At the PBE+D3(BJ) level, a 2D slab of vanadium(IV) selenide (space group No. 164) (2 ML) shows a cleavage energy Ecl of 0.62 J/m2.

At the r2SCAN+D3(BJ)-ATM level, a 2D slab of YLuCl₆ (space group No. 5) (2 ML) shows a cleavage energy Ecl of 0.14 J/m2.

At the PBE+D3(BJ) level, a sheet of BiSb3Te6 (space group Cm) (2 layers) shows a cleavage energy Ecl of 0.62 J/m2.

According to r2SCAN+rVV10, a sheet of WS2 (space group P63/mmc) (4 layers) has a cleavage energy Ecl of 0.39 J/m2.